First-principles data

Crystal  Symmetry  Case  Theory  Result
Cu2Hf3Rh  -  (110) film, roughly 9 Å in thickness, corresponding to a {110} face of the cubic parent  LDA (VWN)  density of states within about 0.2 eV of the Fermi level 0.895 states/eV per atom
TaW5  C2/m  -  GGA-PBEsol  density of states within about 0.2 eV of the Fermi level 0.380 states/eV per atom; shear modulus (Hill average) 144.1 GPa; Young's modulus (Hill average) 373.3 GPa; Poisson's ratio (Hill average) 0.296; longitudinal speed of sound in a polycrystal 5.100 km/s; transverse speed of sound in a polycrystal 2.747 km/s
Ag3Au2Mg2  C2/m  (100) surface, t_film = 8.8 Å  GGA-PBEsol  work function 3.59 eV
MgNiP  P4/nmm  Al_Mg, 1 in every 16 substituted  rev-vdW-DF2  density of states within about 0.4 eV of the Fermi level 0.521 states/eV per atom